At the SevenNet-l3i5 (machine-learned potential) level, RbCsZn2As2 in P-3m1 shows a B_0 of 23 GPa.

At the HSE level, Fe2Zn2Ge in P-3m1 shows a B_0 of 89 GPa.

According to PET-OMat-S (machine-learned potential), Ca2ReNi2 in C2/m has a B_0 of 74 GPa.

According to MACE-MPA-0 (machine-learned potential), SrPb2SnO in P4/mmm has a B_0 of 54 GPa.

According to PET-OMAD-S+D3(BJ) (machine-learned potential), Ba2SrCl6 in P-62m has a B_0 of 43 GPa.

According to GGA-PBEsol, TiNi4Al5 in P4/mmm has a B_0 of 158 GPa.

At the HSE level, La2Au in Fm-3m shows a B_0 of 49 GPa.

At the PET-OMat-S (machine-learned potential) level, Cr2Pt3 in I4/mmm shows a B_0 of 224 GPa.

According to PET-OMAD-S (machine-learned potential), Na2InGaTe4 in I-4 has a B_0 of 21 GPa.

At the PET-OMat-S (machine-learned potential) level, MgZrIrIn in F-43m shows a B_0 of 129 GPa.

According to HSE, La2NiCuC in P4/mmm has a B_0 of 86 GPa.

At the MACE-MPA-0 (machine-learned potential) level, PtGe2 in Fm-3m shows a B_0 of 119 GPa.

At the rVV10 level, SnIn4Se7 in P-3m1 shows a B_0 of 40 GPa.

According to PET-OMAD-S (machine-learned potential), BeAg2Br4 in I-42m has a B_0 of 17 GPa.

At the optB88-vdW level, AuN2Te in P-1 shows a B_0 of 11 GPa.

At the GGA-PBEsol level, Cu2CdSnSSe3 in Cm shows a B_0 of 65 GPa.

At the GGA-PBEsol level, Zr3ON in R-3 shows a B_0 of 200 GPa.

At the GGA-PBEsol level, Zn2InNO2 in Cmc21 shows a B_0 of 136 GPa.

According to PET-OMAD-S (machine-learned potential), TiCuAl6 in P4/mmm has a B_0 of 91 GPa.

At the PET-OMat-S (machine-learned potential) level, LiZnSBr in P3m1 shows a B_0 of 40 GPa.

According to GGA-PBEsol, LaRhSiN in P4/nmm has a B_0 of 161 GPa.

At the PET-OMat-S (machine-learned potential) level, half-Heusler TaIrGe shows a B_0 of 203 GPa.

At the GGA-PBEsol level, CsPdCl3 in C2/m shows a B_0 of 9 GPa.

According to optPBE-vdW, Ga2Al2AsBi3 in P3m1 has a B_0 of 39 GPa.